Simulation summary

- orthorhombic SrHfS3 [Cmcm, orthorhombic]: DFT-r2SCAN electron effective mass m* 0.34 mₑ
- hexagonal CaLa2HfO6 [P-6m2, hexagonal]: DFT (LDA) (remark: doubtful: the gap is so narrow that the bands may be inverted) electron effective mass m* 0.76 mₑ
- R-Nb2O5 [C2/m], -1.5% biaxial strain in the (100) plane: DFT (LDA) electron effective mass m* 0.56 mₑ [expt.: unstrained Nb2O5 (phase not stated): electron mass 3 m_e (density-of-states)]
- r-BN [R3m, rhombohedral], shear strain of +4.5% between the [1-100] and [11-20] directions: AK13 electron effective mass m* 0.63 mₑ
- Ca2Cu2ZnO2S2 [I4/mmm], -3% biaxial strain in the (100) plane: DFT-r2SCAN electron effective mass m* 0.28 mₑ
- orthorhombic GaB3N4 [Imm2, orthorhombic], P = 6 GPa: GFN1-xTB (tight binding) electron effective mass m* 0.49 mₑ
- cubic NaLaCo4O8 [F-43m, cubic]: rSCAN electron effective mass m* 1.16 mₑ
- Li2SiWO6 [R-3], R-3 order with 100% unlike pairs: DFT-r2SCAN electron effective mass m* 1.29 mₑ
- orthorhombic Al2STe2 [Imm2, orthorhombic]: BLYP electron effective mass m* 0.25 mₑ
- C12H16CdN2S8 [C2/m]: rVV10 electron effective mass m* 1.53 mₑ
- monoclinic Ga2Al4P3As3 [Pm, monoclinic]: DFT-r2SCAN electron effective mass m* 0.34 mₑ
- monoclinic GaAlAs2 [Cm, monoclinic]: DFT-r2SCAN electron effective mass m* 0.14 mₑ